TiNb₂Co₈Al intermetallic (No. 42) by SOGGA (remark: doubtful: the average over energy may be far from the value at the Fermi level itself, and can even change the other way) -> near-Fermi-level density of states (DOS, window half-width ≈ 0.4 eV) 0.925 states/eV per atom
Cr6N2AsP (I-42m) by HSE -> near-Fermi-level density of states (DOS, window half-width ≈ 0.4 eV) 0.340 states/eV per atom, electron spin polarization in an energy window around EF 59.87 %, maximum site-projected spin moment 3.080 μB
TaSi2C3 (Cm) by DFT-LDA -> near-Fermi-level density of states (DOS, window half-width ≈ 0.4 eV) 0.278 states/eV per atom
La₃Ir₇Cu₂ intermetallic (No. 12) by optPBE-vdW -> near-Fermi-level density of states (DOS, window half-width ≈ 0.4 eV) 0.716 states/eV per atom
Pd₁₂AuIn₃ intermetallic (No. 123), neutral Vac_In (site 1 of 2), 32-atom cell by BEEF-vdW -> near-Fermi-level density of states (DOS, window half-width ≈ 0.4 eV) 0.899 states/eV per atom
Ti3Te5 (P-1), neutral Ti vacancy (site 4 of 4), 32-atom cell by GGA-PBEsol -> near-Fermi-level density of states (DOS, window half-width ≈ 0.4 eV) 0.638 states/eV per atom
Y₂IrNi₃Ga₄ intermetallic (No. 115), neutral Vac_Ga (site 1 of 3), 30-atom cell by DFT-LDA -> near-Fermi-level density of states (DOS, window half-width ≈ 0.4 eV) 0.595 states/eV per atom
CsTe2O6 (Fd-3m) by r2SCAN+SOC -> near-Fermi-level density of states (DOS, window half-width ≈ 0.4 eV) 0.056 states/eV per atom
CsCl-type RuTi, La_Ti, 1 in 16 by GGA-PBEsol -> near-Fermi-level density of states (DOS, window half-width ≈ 0.4 eV) 0.390 states/eV per atom
La4Y4BiSb3 (I4mm) by r²SCAN -> near-Fermi-level density of states (DOS, window half-width ≈ 0.4 eV) 0.901 states/eV per atom, Hill-averaged shear modulus GH 34.56 GPa, Young's modulus (Voigt–Reuss–Hill average) 86.63 GPa, LaYBi–LaYSb mixing energy (P4/nmm endmembers as reference) 1.109 meV/atom, Hill-averaged Poisson ratio 0.253, aggregate compressional wave velocity VP 4.021 km/s
TaCo₂ intermetallic (No. 227) by r²SCAN -> near-Fermi-level density of states (DOS, window half-width ≈ 0.4 eV) 1.008 states/eV per atom, electron spin polarization in an energy window around EF 4.54 %, maximum site-projected spin moment 1.460 μB
Y5CuTe4 (I4/m), Au substituting for Cu, 1 in 4 by r²SCAN -> near-Fermi-level density of states (DOS, window half-width ≈ 0.4 eV) 0.505 states/eV per atom
Ti₂Pd₃Ag intermetallic (No. 123) by GGA-PBEsol -> near-Fermi-level density of states (DOS, window half-width ≈ 0.4 eV) 0.984 states/eV per atom
Ga₂NAs (No. 8), neutral Vac_Ga (next to 2 As and 2 N), 32-atom cell by r²SCAN -> near-Fermi-level density of states (DOS, window half-width ≈ 0.4 eV) 0.203 states/eV per atom
W₃TaS₄Se₄ (No. 8), As_Se (site 4 of 4), 1 in 8 by GFN1-xTB (tight binding) -> near-Fermi-level density of states (DOS, window half-width ≈ 0.4 eV) 0.284 states/eV per atom
Si₁₁C₃ (No. 8), As_Si (site 7 of 11), 1 in 33 by r2SCAN+SOC -> near-Fermi-level density of states (DOS, window half-width ≈ 0.4 eV) 0.138 states/eV per atom
NbRuNiAl intermetallic (No. 119), neutral Al_Ni, 32-atom cell by HSE -> near-Fermi-level density of states (DOS, window half-width ≈ 0.4 eV) 0.349 states/eV per atom
MgAg₆Bi intermetallic (No. 187), Li_Mg, 1 in 6 by r2SCAN+SOC -> near-Fermi-level density of states (DOS, window half-width ≈ 0.4 eV) 0.300 states/eV per atom
TaNb₂WS₈ (tantalum niobium tungsten sulfide) (No. 44), neutral Vac_S (site 1 of 4), 24-atom cell by r2SCAN+D3(BJ) (remark: doubtful: the cells may differ in a second way, such as a distortion that only some of them made, so their differences needn't come from the stated change) -> near-Fermi-level density of states (DOS, window half-width ≈ 0.4 eV) 0.481 states/eV per atom
AgAu₃Cu₂Sn₂ intermetallic (No. 6) by HSE -> near-Fermi-level density of states (DOS, window half-width ≈ 0.4 eV) 0.266 states/eV per atom
ordered ZrSe₀.₅S₀.₅ (No. 74) by HSE -> near-Fermi-level density of states (DOS, window half-width ≈ 0.4 eV) 0.430 states/eV per atom
La₅Ge₂Sb (No. 69), neutral Vac_Sb, 32-atom cell by GGA-PBEsol -> near-Fermi-level density of states (DOS, window half-width ≈ 0.4 eV) 1.121 states/eV per atom
Ca₂LaCu₄Si₄ (calcium lanthanum copper silicide) (No. 71), neutral Vac_Cu (4-fold site), 33-atom cell by r2SCAN+SOC -> near-Fermi-level density of states (DOS, window half-width ≈ 0.4 eV) 0.428 states/eV per atom
A15 AuV₃, Ti_Au, 1 in 8 by MS-PBEl -> near-Fermi-level density of states (DOS, window half-width ≈ 0.4 eV) 1.228 states/eV per atom